DFT results

[LDA] monoclinic SnTl₂Te₃ [C2/m, No. 12] (remark: doubtful: it includes the strain energy of another functional's geometry): heat of formation = -0.11 eV per atom
[SCAN] trigonal ordered MnS₀.₅Se₀.₅ [P3m1, No. 156] (remark: doubtful: it includes the strain energy of another functional's geometry): heat of formation = -0.89 eV per atom
[PBE] hexagonal Nb₅N₆ [P6₃/mcm, No. 193] (remark: doubtful: it includes the strain energy of another functional's geometry): heat of formation = -1.10 eV per atom
[LDA] orthorhombic Pb₂GeSiO₈ [Cmm2, No. 35] (remark: doubtful: it includes the strain energy of another functional's geometry): heat of formation = -1.74 eV per atom
[PBE] tetragonal Sn₃Al₅Au₄ [P-42m, No. 111]: heat of formation = -0.28 eV per atom
[PBEsol] cubic CrMgO₃ [Pm-3m, No. 221]: heat of formation = -1.91 eV per atom
[PBEsol] monoclinic Cu₇AgO₄ [P2/m, No. 10]: heat of formation = -0.38 eV per atom
[PBE] tetragonal MgSrH₄ [P4/mmm, No. 123]: heat of formation = -0.23 eV per atom
[PBE] cubic TaRb₂Cl₆ [Fm-3m, No. 225]: heat of formation = -1.67 eV per atom [experiment: TaRb2Cl6 (phase not stated): formation enthalpy = -1669 kJ/mol (single crystal, 298 K)]
[PBE] SrTl [Pm-3m]: heat of formation = -0.43 eV per atom
[PBE+SOC] trigonal Mo₂TaN₃ [P-3m1, No. 164]: heat of formation = -0.55 eV per atom
[PBEsol] tetragonal Al₈Co₄Zr [I4/mmm, No. 139]: heat of formation = -0.53 eV per atom
[MACE-MPA-0 (machine-learned potential)] ordered Sn₀.₅Ge₀.₅Se₂, isolated sheet: heat of formation = -0.23 eV per atom
[r2SCAN] InVN2Cl2 [Cm] (remark: doubtful: it includes the strain energy of another functional's geometry): heat of formation = -0.75 eV per atom
[r2SCAN] CuNbO2S [Cc] (remark: doubtful: it includes the strain energy of another functional's geometry): heat of formation = -1.67 eV per atom
[r2SCAN] orthorhombic HgMg₂Se₂S [Cmc2₁, No. 36]: heat of formation = -1.08 eV per atom
[AM05] hexagonal ZnTi [P-6m2, No. 187]: heat of formation = -0.02 eV per atom
[LDA] Pd4Au3Ag2Cd3 [P-3m1] (remark: doubtful: it includes the strain energy of another functional's geometry): heat of formation = -0.23 eV per atom
[PET-OMat-S (machine-learned potential)] monoclinic Co₄B₃ [C2/c, No. 15]: heat of formation = -0.28 eV per atom
[MACE-MPA-0 (machine-learned potential)] rhombohedral ordered Al₀.₆In₀.₄N [R-3m, No. 166]: heat of formation = -0.53 eV per atom
[PBEsol] trigonal In₃Sc₂YN₆ [P3m1, No. 156]: heat of formation = -0.92 eV per atom
[PBEsol] TaVN2 [Amm2]: heat of formation = -1.32 eV per atom
[optB88-vdW] trigonal ordered WS₀.₅Se₁.₅ [P3m1, No. 156]: heat of formation = -0.65 eV per atom
[PBE] orthorhombic TaBiBa₂O₆ [Pmm2, No. 25] (remark: doubtful: it includes the strain energy of another functional's geometry): heat of formation = -2.46 eV per atom
[PBEsol] cubic AlBiH₆ [Fm-3m, No. 225]: heat of formation = 0.29 eV per atom
[PET-OMat-S (machine-learned potential)] TaReS3Te [P3m1] (remark: doubtful: it includes the strain energy of another functional's geometry): heat of formation = -0.56 eV per atom
[r2SCAN+rVV10] monoclinic Ni₃IrSi₄ [Pm, No. 6]: heat of formation = -0.55 eV per atom
[PBEsol] NbTi2Al6 [C222]: heat of formation = -0.13 eV per atom
[SCAN] hexagonal Al₃Mn₆ZrAs₃ [P-6m2, No. 187] (remark: doubtful: it includes the strain energy of another functional's geometry): heat of formation = -0.40 eV per atom
[MACE-MPA-0 (machine-learned potential)] orthorhombic Ni₃CoB₂ [Fmm2, No. 42]: heat of formation = -0.27 eV per atom
[PBEsol] monoclinic ordered Mg₀.₇₅Zn₀.₂₅O [P2₁/m, No. 11] (remark: doubtful: it includes the strain energy of another functional's geometry): heat of formation = -2.43 eV per atom
[PET-OMAD-S (machine-learned potential)] monoclinic Ti₂MoHf₃N₆ [C2/m, No. 12]: heat of formation = -1.66 eV per atom